Calculated properties

| Compound | Space group | Case | Functional | Remark | Result |
|---|---|---|---|---|---|
| Cr2SiO5 | P-1 | temperature: 600 | Boltzmann equation in r2SCAN | without scattering by spins | Tr(κ_L)/3 (r2SCAN, T = 600 K) 14.0 W/(m K); lattice thermal conductivity along the least conductive direction at 600 K (BTE, r2SCAN) 13.04 W/(m K); r2SCAN Boltzmann-transport lattice thermal conductivity anisotropy (highest/lowest direction) at 600 K 1.21 |
| α-aluminium oxide | - | temperature: 600 | Boltzmann equation in r2SCAN | - | Tr(κ_L)/3 (r2SCAN, T = 600 K) 15.9 W/(m K); lattice thermal conductivity along the least conductive direction at 600 K (BTE, r2SCAN) 15.47 W/(m K); r2SCAN Boltzmann-transport lattice thermal conductivity anisotropy (highest/lowest direction) at 600 K 1.07; mean relative spectral width of the phonon modes at 600 K from Boltzmann transport theory at the r²SCAN level 1.70 %; proportion of κ_L due to wave-like phonon tunnelling at 600 K (Boltzmann equation, r2SCAN) 7.00 % |
| BaLaAlSiO6 | No. 216 | temperature: 600 | Boltzmann equation in r2SCAN | - | Tr(κ_L)/3 (r2SCAN, T = 600 K) 4.1 W/(m K); lattice thermal conductivity along the least conductive direction at 600 K (BTE, r2SCAN) 4.12 W/(m K); r2SCAN Boltzmann-transport lattice thermal conductivity anisotropy (highest/lowest direction) at 600 K 1.00; mean relative spectral width of the phonon modes at 600 K from Boltzmann transport theory at the r²SCAN level 5.84 %; proportion of κ_L due to wave-like phonon tunnelling at 600 K (Boltzmann equation, r2SCAN) 20.76 % |
| m-lanthanum orthoniobate | - | temperature: 600 | Boltzmann equation in r2SCAN | - | Tr(κ_L)/3 (r2SCAN, T = 600 K) 1.73 W/(m K); lattice thermal conductivity along the least conductive direction at 600 K (BTE, r2SCAN) 1.50 W/(m K); r2SCAN Boltzmann-transport lattice thermal conductivity anisotropy (highest/lowest direction) at 600 K 1.27; mean relative spectral width of the phonon modes at 600 K from Boltzmann transport theory at the r²SCAN level 7.30 %; proportion of κ_L due to wave-like phonon tunnelling at 600 K (Boltzmann equation, r2SCAN) 37.00 % |